First-principles data

Formula	Symmetry	System	Theory	Remark	PAW-sphere p spin population of the atom [electrons]
monoclinic HfO2	P21/c	Lu on Hf's site next to Ti on Hf's site, charge +1, spin 1, about C1 symmetry, nucleus: O with 2 Hf at 2.00 to 2.13 Å and 1 Lu at 2.14 Å, 5.24 Å from the atom with the most spin	HSE06	-	0.043
alpha-Al2O3	#167	Ru_{i} defect, charge -1, spin 1/2, about C1 symmetry, nucleus: O with 4 Al at 1.88 to 2.11 Å and 1 Ru at 2.52 Å, 2.52 Å from the atom with the most spin	HSE06	this charge is never the stable one	0.016
monoclinic ZrO2	P21/c	Ag on Zr's site, charge +2, spin 1/2, about C1 symmetry, nucleus: O with 1 Ag at 2.02 Å and 2 Zr at 2.18 to 2.26 Å, 2.63 Å from the atom with the most spin	HSE06	a lower, rearranged state exists	0.043
HfZrO4	Pc	F on O's site next to F on O's site, polar orthorhombic phase, Hf and Zr in alternate (001) planes, charge -1, spin 1/2, on the O site with 1 Hf and 2 Zr at a mean 2.11 Å and the O site with 1 Hf and 2 Zr at a mean 2.11 Å, about C1 symmetry, nucleus: O with 2 Hf at 2.04 to 2.07 Å and 2 Zr at 2.18 to 2.83 Å, 2.18 Å from the atom with the most spin	HSE06	this charge is never the stable one	0.019